Ba3MoN4 (Pbca) by r²SCAN -> compression modulus 50 GPa
TaMoB2 (Amm2) by r²SCAN -> ρ 11.53 g/cm³, ΔE vs. competing phases -5 meV/atom, energy of cohesion 7.20 eV atom⁻¹, DOS at the Fermi level 0.37 per eV per atom